Computed values

We ran r2SCAN molecular dynamics on one impact of a neutral 25 eV Ar atom on Si(100)-(2×1), with one H on each dimer atom, after adding 5.1 HF per nm² (0° off-normal, 0 K slab, initial line of flight 1.55 Å from F (0.4 Å above z = 0) and 1.44 Å from Si (0.5 Å below), depth z positive into the slab from the outermost host atom) (remark: one trajectory, not a mean) and found that its potential energy gain after 1.2 fs is -0.02 eV, its potential energy gain after 7.1 fs is 0.11 eV, its potential energy gain after 13 fs is 1.08 eV, its potential energy gain after 19 fs is 3.62 eV, its potential energy gain after 21.5 fs is 4.23 eV and its potential energy gain after 25.4 fs is 4.21 eV.